Calculated properties

## indium tin bismuth antimonide In4Sn4BiSb3 (#215)
DFT-PBEsol results
max. Γ phonon freq. (computed cell): 112.5 cm⁻¹

## In3Al4SbAs6 (#8)
SevenNet-l3i5 (machine-learned potential) results
max. Γ phonon freq. (computed cell): 335.1 cm⁻¹

## Fr2TlInI3Br (#6)
DFT-PBEsol results
max. Γ phonon freq. (computed cell): 73.39 cm⁻¹
energy of mixing ΔE_mix (reference states: Fr2Tl2I3Br and Fr2In2I3Br, both in space group Pm): -0.211 meV atom⁻¹

## Ir2SnPb3 (Pn-3m)
DFT-r2SCAN results
max. Γ phonon freq. (computed cell): 135.1 cm⁻¹
energy of mixing ΔE_mix (reference states: IrSn2 and IrPb2, both in space group Fm-3m): 25.90 meV atom⁻¹

## Ag-Cu-Al compound Ag2CuAl (#123)
EAM (force field) results
remark: doubtful: it relaxed to a cell whose proportions differ from the given one's by over 8%
max. Γ phonon freq. (computed cell): 290.1 cm⁻¹

## zinc blende lead sulfide
DFT (LDA) results
max. Γ phonon freq. (computed cell): 232.2 cm⁻¹

## Ba2Ag2PAs (Amm2)
DFT-r2SCAN results
max. Γ phonon freq. (computed cell): 250.6 cm⁻¹

## ordered Mg0.25Cd0.75S (#121)
DFT-r2SCAN results
max. Γ phonon freq. (computed cell): 340.1 cm⁻¹

## Pd-Cu compound Pd3Cu (#123)
EAM (force field) results
max. Γ phonon freq. (computed cell): 226.6 cm⁻¹

## scandium titanium germanide ScTiGe (#129)
PET-OMat-S (machine-learned potential) results
max. Γ phonon freq. (computed cell): 297.2 cm⁻¹

## B2AsP (#115)
DFT-PBEsol results
max. Γ phonon freq. (computed cell): 767.4 cm⁻¹
energy of mixing ΔE_mix (reference states: BP and BAs, both in space group F-43m): 15.56 meV atom⁻¹

## rubidium sodium copper iodide Rb3NaCuI5 (#44)
MACE-MPA-0 (machine-learned potential) results
max. Γ phonon freq. (computed cell): 197.8 cm⁻¹